{"formula": "WSe2", "case": "two-dimensional (2D) nanosheet", "xc": "HSE06@PBE", "ionization potential [eV]": 5.26}